Computed values

1. wurtzite GaN in P63mc, Mn on Ga's site next to a vacancy of N, charge 0, spin 5/2, about Cs symmetry, nucleus: Ga with 4 N at 1.92 to 1.96 Å, 3.29 Å from the atom with the most spin, mean of 2 alike: DD-PBE0 on HSE06 geometries (remark: the isotropic part lacks core polarization) ⁶⁹Ga isotropic hyperfine coupling 10.4 MHz, anisotropic part (A∥ − a_iso)/2 of the ⁶⁹Ga hyperfine interaction 0.66 MHz